Calculated properties

- Ge<sub>4</sub>SeS<sub>3</sub> (No. 2), Co<sub>Ge</sub> center: the study of a defect (r2SCAN+rVV10, against HSE06's band edges) defect's formation energy in mid-gap, under the growth that favours it 1.22 eV
- CdBeTe<sub>2</sub> (No. 33), In<sub>Cd</sub> center: the study of a defect (r2SCAN+rVV10, against HSE06's band edges) defect's formation energy in mid-gap, under the growth that favours it 0.72 eV